Simulation summary

- In-Ga-Zn oxide (amorphous, 3:1:1 metal atomic ratio), In atom (bonded to 6 O; 3.80 Å from the defect) at interstitial H (charge -1; as H on metal; nearest metals Zn at 1.6 Å, In at 2.3 Å, In at 2.6 Å, Zn at 3.7 Å and Ga at 3.7 Å): HSE06 on r²SCAN geometries (remark: such values missed their lab check, which had only other elements; a learned potential made the glass; usually not the lowest form at this charge; includes a lasting rearrangement of the glass) ¹¹⁵In nuclear quadrupole coupling constant (C_Q) -185 MHz